SbS [P-3m1] was studied in r2SCAN+rVV10, where its B/G ratio equals 1.80, its longitudinal sound velocity equals 3.45 km s⁻¹, its shear wave velocity equals 1.95 km s⁻¹, its average sound velocity equals 2.17 km s⁻¹, its Debye characteristic temperature equals 218 K and its κL,min equals 0.47 W m-1 K-1.
Within r2SCAN, Ba5InSi2 [I4/mcm, #140] (remark: metallic, and in good metals electrons carry most of the heat) is found to have a B/G ratio of 1.70, a longitudinal sound velocity of 3.08 km s⁻¹, a shear wave velocity of 1.77 km s⁻¹, an average sound velocity of 1.97 km s⁻¹, a Debye characteristic temperature of 170 K and a κL,min of 0.31 W m-1 K-1.
ScNbCoRu [P4mm, #99] was studied in r2SCAN (remark: metallic, and in good metals electrons carry most of the heat), where its B/G ratio equals 2.01, its longitudinal sound velocity equals 5.77 km s⁻¹, its shear wave velocity equals 3.16 km s⁻¹, its average sound velocity equals 3.52 km s⁻¹, its Debye characteristic temperature equals 419 K and its κL,min equals 1.1 W m-1 K-1.
Within r2SCAN, GaCr3N2 [Cmcm, #63] (remark: metallic, and in good metals electrons carry most of the heat) is found to have a B/G ratio of 1.36, a longitudinal sound velocity of 7.29 km s⁻¹, a shear wave velocity of 4.44 km s⁻¹, an average sound velocity of 4.91 km s⁻¹, a Debye characteristic temperature of 661 K and a κL,min of 1.8 W m-1 K-1.
Within r2SCAN, Hf6Ni7Ga16 [Fm-3m, #225] (remark: metallic, and in good metals electrons carry most of the heat) is found to have a B/G ratio of 1.97, a longitudinal sound velocity of 4.88 km s⁻¹, a shear wave velocity of 2.69 km s⁻¹, an average sound velocity of 3.00 km s⁻¹, a Debye characteristic temperature of 364 K and a κL,min of 0.95 W m-1 K-1.
Within r2SCAN, Ca5Pt2Ga [I4/mcm, #140] (remark: metallic, and in good metals electrons carry most of the heat) is found to have a B/G ratio of 1.92, a longitudinal sound velocity of 3.79 km s⁻¹, a shear wave velocity of 2.10 km s⁻¹, an average sound velocity of 2.34 km s⁻¹, a Debye characteristic temperature of 233 K and a κL,min of 0.50 W m-1 K-1.
Within r2SCAN, TaP3 [Imm2, #44] (remark: metallic, and in good metals electrons carry most of the heat) is found to have a B/G ratio of 1.41, a longitudinal sound velocity of 6.21 km s⁻¹, a shear wave velocity of 3.75 km s⁻¹, an average sound velocity of 4.15 km s⁻¹, a Debye characteristic temperature of 491 K and a κL,min of 1.2 W m-1 K-1.
ordered Mg2.5Zn0.5Cu2 [P4/mmm, #123] was studied in r2SCAN (remark: metallic, and in good metals electrons carry most of the heat), where its B/G ratio equals 1.82, its longitudinal sound velocity equals 5.17 km s⁻¹, its shear wave velocity equals 2.91 km s⁻¹, its average sound velocity equals 3.24 km s⁻¹, its Debye characteristic temperature equals 386 K and its κL,min equals 0.98 W m-1 K-1.
Within r2SCAN, Ca8RhSn2 [C2/m, #12] (remark: metallic, and in good metals electrons carry most of the heat) is found to have a B/G ratio of 1.68, a longitudinal sound velocity of 4.14 km s⁻¹, a shear wave velocity of 2.38 km s⁻¹, an average sound velocity of 2.65 km s⁻¹, a Debye characteristic temperature of 252 K and a κL,min of 0.51 W m-1 K-1.
Within r2SCAN, NbMo4 [C2/m, #12] (remark: metallic, and in good metals electrons carry most of the heat) is found to have a B/G ratio of 2.26, a longitudinal sound velocity of 6.38 km s⁻¹, a shear wave velocity of 3.37 km s⁻¹, an average sound velocity of 3.76 km s⁻¹, a Debye characteristic temperature of 444 K and a κL,min of 1.1 W m-1 K-1. In the lab, Nb0.2Mo0.8 (alloy, bcc, Im-3m) shows a Debye temperature of 461 K (calorimetric).
Within r2SCAN+rVV10, C24H26N4Ni2O16 [P-1, #2] is found to have a B/G ratio of 2.84, a longitudinal sound velocity of 4.00 km s⁻¹, a shear wave velocity of 1.96 km s⁻¹, an average sound velocity of 2.20 km s⁻¹, a Debye characteristic temperature of 311 K and a κL,min of 0.99 W m-1 K-1.
La3Zn2Al3 [Cmcm, #63] was studied in r2SCAN (remark: metallic, and in good metals electrons carry most of the heat), where its B/G ratio equals 1.46, its longitudinal sound velocity equals 4.40 km s⁻¹, its shear wave velocity equals 2.63 km s⁻¹, its average sound velocity equals 2.91 km s⁻¹, its Debye characteristic temperature equals 298 K and its κL,min equals 0.63 W m-1 K-1.
Ca3Zn2Si2 [C2/m] was studied in r2SCAN (remark: metallic, and in good metals electrons carry most of the heat), where its B/G ratio equals 1.54, its longitudinal sound velocity equals 5.30 km s⁻¹, its shear wave velocity equals 3.13 km s⁻¹, its average sound velocity equals 3.46 km s⁻¹, its Debye characteristic temperature equals 363 K and its κL,min equals 0.80 W m-1 K-1.
Within r2SCAN+rVV10, Na2CeSb2Se6 [C2/m, #12] is found to have a B/G ratio of 1.70, a longitudinal sound velocity of 3.40 km s⁻¹, a shear wave velocity of 1.95 km s⁻¹, an average sound velocity of 2.17 km s⁻¹, a Debye characteristic temperature of 213 K and a κL,min of 0.44 W m-1 K-1.
Within r2SCAN, Ag8Al [I4/mmm, #139] (remark: metallic, and in good metals electrons carry most of the heat) is found to have a B/G ratio of 3.53, a longitudinal sound velocity of 3.90 km s⁻¹, a shear wave velocity of 1.77 km s⁻¹, an average sound velocity of 1.99 km s⁻¹, a Debye characteristic temperature of 231 K and a κL,min of 0.62 W m-1 K-1.
Ni2ZnSi2 [P-3m1, #164] was studied in r2SCAN (remark: metallic, and in good metals electrons carry most of the heat), where its B/G ratio equals 2.19, its longitudinal sound velocity equals 6.55 km s⁻¹, its shear wave velocity equals 3.49 km s⁻¹, its average sound velocity equals 3.90 km s⁻¹, its Debye characteristic temperature equals 501 K and its κL,min equals 1.4 W m-1 K-1.
Within r2SCAN, MgPd7Si2 [I4/mmm, #139] (remark: metallic, and in good metals electrons carry most of the heat) is found to have a B/G ratio of 2.84, a longitudinal sound velocity of 5.12 km s⁻¹, a shear wave velocity of 2.51 km s⁻¹, an average sound velocity of 2.82 km s⁻¹, a Debye characteristic temperature of 338 K and a κL,min of 0.92 W m-1 K-1.
FeGa [R-3m, #166] was studied in r2SCAN (remark: metallic, and in good metals electrons carry most of the heat), where its B/G ratio equals 2.45, its longitudinal sound velocity equals 5.04 km s⁻¹, its shear wave velocity equals 2.59 km s⁻¹, its average sound velocity equals 2.90 km s⁻¹, its Debye characteristic temperature equals 364 K and its κL,min equals 1.0 W m-1 K-1.
Y2ScAlO [P4/mmm, #123] was studied in r2SCAN (remark: metallic, and in good metals electrons carry most of the heat), where its B/G ratio equals 1.57, its longitudinal sound velocity equals 6.21 km s⁻¹, its shear wave velocity equals 3.64 km s⁻¹, its average sound velocity equals 4.04 km s⁻¹, its Debye characteristic temperature equals 445 K and its κL,min equals 1.0 W m-1 K-1.
Within r2SCAN, La2Rh3PdGa4 [P-4m2, #115] (remark: metallic, and in good metals electrons carry most of the heat) is found to have a B/G ratio of 4.47, a longitudinal sound velocity of 4.32 km s⁻¹, a shear wave velocity of 1.79 km s⁻¹, an average sound velocity of 2.03 km s⁻¹, a Debye characteristic temperature of 226 K and a κL,min of 0.62 W m-1 K-1.
Cu2ZnF6 [Pnnm, #58] was studied in r2SCAN, where its B/G ratio equals 2.18, its longitudinal sound velocity equals 4.49 km s⁻¹, its shear wave velocity equals 2.40 km s⁻¹, its average sound velocity equals 2.68 km s⁻¹, its Debye characteristic temperature equals 349 K and its κL,min equals 0.99 W m-1 K-1.
Within r2SCAN, Zr2Ta3Ge4 [P21/c, #14] (remark: metallic, and in good metals electrons carry most of the heat) is found to have a B/G ratio of 1.73, a longitudinal sound velocity of 5.35 km s⁻¹, a shear wave velocity of 3.06 km s⁻¹, an average sound velocity of 3.40 km s⁻¹, a Debye characteristic temperature of 390 K and a κL,min of 0.95 W m-1 K-1.
Sr2Au6Sn [Fm-3m, #225] was studied in r2SCAN (remark: metallic, and in good metals electrons carry most of the heat), where its B/G ratio equals 6.25, its longitudinal sound velocity equals 2.79 km s⁻¹, its shear wave velocity equals 1.01 km s⁻¹, its average sound velocity equals 1.15 km s⁻¹, its Debye characteristic temperature equals 119 K and its κL,min equals 0.32 W m-1 K-1.
Within r2SCAN, Hf4SbAsP2 [P-6m2, #187] (remark: metallic, and in good metals electrons carry most of the heat) is found to have a B/G ratio of 1.69, a longitudinal sound velocity of 4.88 km s⁻¹, a shear wave velocity of 2.81 km s⁻¹, an average sound velocity of 3.12 km s⁻¹, a Debye characteristic temperature of 344 K and a κL,min of 0.80 W m-1 K-1.
chromium disulfide [Fd-3m, #227] was studied in r2SCAN (remark: metallic, and in good metals electrons carry most of the heat), where its B/G ratio equals 2.56, its longitudinal sound velocity equals 4.60 km s⁻¹, its shear wave velocity equals 2.33 km s⁻¹, its average sound velocity equals 2.62 km s⁻¹, its Debye characteristic temperature equals 296 K and its κL,min equals 0.75 W m-1 K-1.
B-type thulium pyrosilicate was studied in r2SCAN, where its B/G ratio equals 2.35, its longitudinal sound velocity equals 5.71 km s⁻¹, its shear wave velocity equals 2.98 km s⁻¹, its average sound velocity equals 3.33 km s⁻¹, its Debye characteristic temperature equals 439 K and its κL,min equals 1.3 W m-1 K-1.
Within r2SCAN+rVV10, C8H10BaN4O8 [P-1, #2] is found to have a B/G ratio of 2.82, a longitudinal sound velocity of 4.69 km s⁻¹, a shear wave velocity of 2.30 km s⁻¹, an average sound velocity of 2.59 km s⁻¹, a Debye characteristic temperature of 363 K and a κL,min of 1.2 W m-1 K-1.
ZrCoB4 [Pbam, #55] was studied in r2SCAN (remark: metallic, and in good metals electrons carry most of the heat), where its B/G ratio equals 1.39, its longitudinal sound velocity equals 9.15 km s⁻¹, its shear wave velocity equals 5.54 km s⁻¹, its average sound velocity equals 6.12 km s⁻¹, its Debye characteristic temperature equals 886 K and its κL,min equals 2.7 W m-1 K-1.
Within r2SCAN, ZrZnGe [I4/mmm, #139] (remark: metallic, and in good metals electrons carry most of the heat) is found to have a B/G ratio of 1.90, a longitudinal sound velocity of 5.24 km s⁻¹, a shear wave velocity of 2.92 km s⁻¹, an average sound velocity of 3.25 km s⁻¹, a Debye characteristic temperature of 374 K and a κL,min of 0.92 W m-1 K-1.
Within r2SCAN+rVV10, ZrV2Te6 [C2/m] (remark: metallic, and in good metals electrons carry most of the heat) is found to have a B/G ratio of 1.81, a longitudinal sound velocity of 2.90 km s⁻¹, a shear wave velocity of 1.64 km s⁻¹, an average sound velocity of 1.82 km s⁻¹, a Debye characteristic temperature of 180 K and a κL,min of 0.38 W m-1 K-1.
Within r2SCAN, TiNb3In2C2 [P3m1, #156] (remark: metallic, and in good metals electrons carry most of the heat) is found to have a B/G ratio of 1.60, a longitudinal sound velocity of 6.21 km s⁻¹, a shear wave velocity of 3.63 km s⁻¹, an average sound velocity of 4.02 km s⁻¹, a Debye characteristic temperature of 479 K and a κL,min of 1.2 W m-1 K-1.
La2Co2SnSi [P4mm, #99] was studied in r2SCAN (remark: metallic, and in good metals electrons carry most of the heat), where its B/G ratio equals 1.74, its longitudinal sound velocity equals 3.94 km s⁻¹, its shear wave velocity equals 2.25 km s⁻¹, its average sound velocity equals 2.50 km s⁻¹, its Debye characteristic temperature equals 263 K and its κL,min equals 0.59 W m-1 K-1.